First-principles data

Within PET-OMat-S (machine-learned potential), the MoPt2-type VPt₂(001) surface (12.6 Å thick film) is found to have a surface energy per unit area of 2.05 J/m2. Hf2VC3 (C2/m) was studied in PET-OMat-S (machine-learned potential), where its volume equals 11.4 A^3/atom. A neutral Ag vacancy in AgCoAl (I4mm) (27-atom cell) was studied in PBEsol, where its average outward movement of the atoms coordinating the defect site equals -0.024 Å and its largest atomic shift in the host crystal equals 0.097 Å. The (100) surface of TiVO4 (I-4m2) (7.5 Å film) was studied in PBE, where its magnetic moment equals 0.15 Bohr magnetons per atom. Within PET-MAD-S 1.6 (machine-learned potential), ordered Ta₀.₅Nb₀.₅P (Imm2) is found to have an E_form of -1.06 eV atom⁻¹. Within PET-OMAD-S (machine-learned potential), Cd₂ZnSeTe₂ (Imm2) is found to have a volume of 30.0 A^3/atom. the ordered GaP₀.₄As₀.₆(11-20) surface (R3m) (8.0 Å thick film) was studied in PBE, where its valence band maximum below the vacuum level equals 5.12 eV. Sc₂Ni₂In (P4/mbm) was studied in MS2 (remark: doubtful: the average over energy may be far from the value at the Fermi level itself, and can even change the other way), where its density of states within about 0.4 eV of the Fermi energy equals 0.695 states/eV per atom. Within vdW-DF-C09, the Co₆Pd(100) surface (C2/m) (12.6 Å thick film) is found to have a magnetic moment of 1.51 Bohr magnetons per atom. the ordered PbS₀.₈Se₀.₂(100) surface (C2/m) (6.2 Å thick film) was studied in revTPSS, where its valence band maximum below the vacuum level equals 4.67 eV. the Mg₂AsI(11-20) surface (P3m1) (6.2 Å thick film) was studied in PET-OMat-S (machine-learned potential), where its surface energy per unit area equals 0.46 J/m2. Within r2SCAN+rVV10, a neutral Pt-on-Fe antisite (site 2 of 2) in Fe2Pt3Ni3 (Pmm2) (32-atom cell) is found to have a density of states within about 0.4 eV of the Fermi energy of 0.638 states/eV per atom, a spin polarisation in the vicinity of the Fermi level of -49.95 %, a M_tot per cell of 36.82 μ_B and a largest atomic spin magnetic moment of 3.350 μ_B. Within PBE+D3(BJ), the point defect P_Te in ordered WSe₁.₅Te₀.₅ (P3m1) (1 out of 4) is found to have a length of lattice vector a of 3.319 Å, a c of 12.90 Å, a ⟨d_NN⟩ (dopant site, 3-fold coordination) of 2.423 Å and a relative change in mean atomic volume of -1.846 %. The point defect Ga_Al (next to 8 Al and 4 W) in W₂CoAl₅ (P4/mmm) (1 out of 20) was studied in MACE-MPA-0 (machine-learned potential), where its energy of substitution equals 0.26 eV. Sn substituting for Ga in InGaAl2Sb4 (Amm2) (1 in 4) was studied in SCAN (remark: doubtful: it includes the strain energy of another functional's geometry), where its energy of substitution equals 0.83 eV. Ca2SbCl (P3m1) was studied in PBEsol, where its volume equals 33.1 A^3/atom. Within PBE, ordered NiGe₀.₅Si₀.₅ (P2₁/m) is found to have a volume of 13.0 A^3/atom. Cd substituting for Ga in In3GaO6 (R3) (1 in 4) was studied in revTPSS, where its theoretical largest energy gap near the Fermi level equals 0.819 eV and its theoretical energy separation between the highest filled and lowest empty states equals 0.000 eV. IrNi₂Cu (Pmmm) was studied in PET-OMat-S (machine-learned potential), where its volume equals 12.1 A^3/atom. Within MACE-MPA-0 (machine-learned potential), the point defect O_N (next to 3 Al and 3 Y) in YInAlN₃ (P3m1) (1 out of 12) is found to have an energy of substitution of -2.90 eV. La₂Y₂Sc₃AlO₁₂ (P-4) was studied in PBEsol, where its theoretical E_g equals 3.23 eV. Sc₂SiGeO₇ (Cm) was studied in rigid-ion Morse (force field), where its bulk modulus B_0 equals 161 GPa. Within PBEsol, the neutral point defect As_Sn in rock-salt SnAs (Fm-3m) (supercell size: 32 atoms) is found to have a density of states within about 0.4 eV of the Fermi energy of 0.357 states/eV per atom. A neutral Ti-on-Nb antisite in TiNbCo4 (F-43m) (24-atom cell) was studied in PBEsol, where its average outward movement of the atoms coordinating the defect site equals -0.010 Å and its largest atomic shift in the host crystal equals 0.028 Å. the h-BN-type MgO(10-10) surface (15.1 Å thick film) was studied in PBEsol, where its electron affinity χ equals 2.16 eV. In experiments on MgO (Fm-3m), the electron affinity is 0.85 eV. the wurtzite ZnSe(10-10) surface (P6₃mc) (3.5 Å thick film) was studied in PBEsol, where its valence band maximum below the vacuum level equals 5.72 eV. When ZnSe (F-43m) is measured, the ionisation energy is 6.82 eV (vacuum-cleaved surface). The (001) surface of CuAuSn (I4/mmm) (19.4 Å film) was studied in PBE, where its surface energy per unit area equals 0.65 J/m2. the wurtzite SiC(10-10) surface (slab thickness 5.3 Å, H-passivated) was studied in HSE06@PBE, where its theoretical E_g equals 4.44 eV. In the lab, bulk SiC (2H, P63mc) shows a band gap of 3.3 eV. The neutral point defect V_Cd (3-fold site) in RbCd₄As₃ (R-3m) (pure-element reservoirs, 32-atom supercell) was studied in WC (remark: doubtful: it includes the strain energy of another functional's geometry), where its formation enthalpy equals 1.84 eV. Ca₆Cu₃Al₁₉Sn₂ (Cmm2) (intermediate pair) was studied in AM05 (remark: doubtful: it includes the strain energy of another functional's geometry), where its pair binding energy (negative = bound) equals 0.002 eV. Within SevenNet-l3i5 (machine-learned potential), the neutral point defect V_N (site 1 of 3) in Ga₂NP (P3m1) (pure-element reservoirs, 36-atom supercell) is found to have a formation enthalpy of 1.97 eV. Within r2SCAN+SOC, the (100) surface of InPb4Te5 (I4/mmm) (6.8 Å film) is found to have a theoretical E_g of 0.00 eV.